We ran LAK on r2SCAN geometries on a Zn atom (bonded to 4 O; 2.35 Å from the defect) at interstitial H (charge +1; as a hydroxyl; nearest metals Ga at 2.3 Å, Ga at 2.3 Å, Zn at 2.4 Å, Ga at 2.7 Å and Zn at 3.0 Å) in amorphous gallium zinc oxide with an atomic Ga:Zn ratio of 1:1 (remark: such values missed their lab check; a learned potential made the glass; includes a lasting rearrangement of the glass; the sign means little, as η is near 1) and found that its nuclear quadrupole coupling constant C_Q of ⁶⁷Zn is 14.3 MHz.